DFT results

diamond cubic Si [Fd3̄m, No. 227], Li at an interstitial site paired with substitutional Pt (Liᵢ–Pt_{Si}), Cs geometry, charge q = -1 by r2SCAN (remark: the ground state's spin is unsure) → bond length r(Li–Pt) at the defect centre (64-site cell, one-point Brillouin-zone sampling) 2.432 Å, total spin moment m_spin 2 μ_B